a-HfLaYON (27.7 at.% Hf, 9.1 at.% La, 2.8 at.% Y, 34.4 at.% O and 26 at.% N)
functional: r²SCAN
remark: a learned potential made the glass
static relative permittivity εr: 24.8